Computed values

| crystal | case | functional | remark | result |
|---|---|---|---|---|
| MoS$_2$/α-In$_2$Se$_3$ heterostructure (monolayer on polar monolayer) | √7×√7 on 2×2 cells, rotated by 19°, the polar layer strained to fit, the polar layer's dipole away from MoS2, which lies on its sixfold side | rev-vdW-DF2 | not checked against measurements | interlayer binding energy 16.07 meV/Å²; interlayer spacing between the facing atomic planes 3.210 Å; electrostatic potential step (vacuum above minus below) -1.004 V |
| AbA-BcB-CbC-BcB-stacked 4-layer WSe$_2$ | stacking listed bottom to top, anions in uppercase | LDA | not checked against measurements; the LDA lacks long-range dispersion | interlayer binding energy (per interface) 13.11 meV/Å² |
| trilayer slab of one MoSe$_2$ layer beneath two WSe$_2$ layers with atomic planes in the sequence AbA BaB AcA from bottom to top | site order bottom to top, uppercase = anion, coherently strained layers | LDA | not checked against measurements; the LDA lacks long-range dispersion | interlayer binding energy (per interface) 12.98 meV/Å² |
| 4-layer stack of BN in Ab Ba Ac Ca stacking | stacking listed bottom to top, anions in uppercase | LDA | not checked against measurements; the LDA lacks long-range dispersion | interlayer binding energy (per interface) 10.11 meV/Å² |